[r2SCAN's bands fitted to HSE06's (with spin-orbit coupling)] AlSb (F-43m): Eg used (HSE06+SOC) = 1.54 eV
[r2SCAN] Sr4RhPd (C2/c): total magnetic moment per atom = 0.00 μB per atom
[r2SCAN] PrHfF7 (P21): average volume per atom = 16.8 Å³ per atom
[G0W0@r2SCAN] BaPtSi (P2_13): G0W0 quasiparticle lifetime of electrons 2 eV above the Fermi level = 6.1 fs, single-shot GW inelastic MFP of excited electrons at 2 eV = 2.1 nm, single-shot GW inelastic MFP of excited electrons at 5 eV = 0.7 nm, G0W0 quasiparticle lifetime of holes 2 eV below the Fermi level = 4.8 fs, inelastic scattering length of holes at 2 eV in the G0W0 approximation = 1.5 nm
[r2SCAN] Zr6NiBi2 (P-62m): mass density = 8.53 g/cm³, energy above the lowest-energy combination of other phases = -55 meV atom⁻¹, atomisation energy per atom = 5.26 eV per atom, density of states at the Fermi level = 0.72 per eV per atom
[r2SCAN, harmonic] LuGaN2 (Pna21): highest r2SCAN phonon frequency = 704 cm-1, lowest r2SCAN vibrational frequency among modes that double the unit cell (negative for an imaginary mode) = 42 cm-1, first phonon band gap edge ratio from r2SCAN (upper/lower, 1 when there is no gap) = 1.49, CV per unit volume at 298 K (r²SCAN, harmonic) = 2.304 MJ/(m³·K)
[r2SCANh] Sr3W2O9 (C2/c): total magnetic moment per atom = 0.00 μB per atom
[r2SCAN] Sc2Ni2Tl (P4/mbm): total magnetic moment per atom = 0.00 μB per atom
[r2SCAN+rVV10] MgGaO(BO3) (Pnma): calculated direct gap Eg^dir = 4.15 eV
[r2SCAN+U] 6H-Ba3Fe2TeO9: maximum local magnetic moment = 3.91 μ_B, spontaneous magnetization = 0.00 T, ferromagnetic stabilization energy relative to the lowest competing magnetic order = -23 meV per magnetic atom
[HSE06] ordered In0.25Ga0.75N (Cm): assured HSE06 hole DOS effective mass = 1.32 m0
[a switching path (energies and Berry phases in r2SCAN)] ordered Mg0.2Zn0.8S (P3m1): theoretical polarization switching field = 48.0 MV/cm
[AMSET without the carriers' screening of phonons (r2SCAN's bands fitted to HSE06's, with spin-orbit coupling)] Cu2BeSiS4 (I-42m): POP share of the total electron scattering rate at 600 K (pure crystal) = 91 %, n-type power factor anisotropy at 600 K (AMSET, best-axis peak over worst-axis value at the same doping) = 2.8, peak n-type thermoelectric power factor S²σ at 600 K along the most favorable axis, from AMSET = 35.5 μW/(cm K²), electrical conductivity σ calculated with AMSET for 10¹⁹ cm⁻³ electron doping at 600 K = 35 S/cm, electron mobility at n = 10¹⁹ cm⁻³ and 600 K (AMSET) = 22 cm2/V·s
[r2SCAN] Li3PS4 (I-42m): total magnetic moment per atom = 0.00 μB per atom
[PBEsol, for the best-conducting or the mean polarisation] CaGaGe (P63/mmc), wavelength: 555, thickness: 200 (remark: above a zero of ε1 at 0.43 eV that is too damped to count): lowest plasmon energy (best-conducting or mean polarization) = 13.56 eV
[phonons alone in PBEsol, at 300 K] Ni6Zn5Al (P2/m): electron mean free path λ (300 K) = 25.0 nm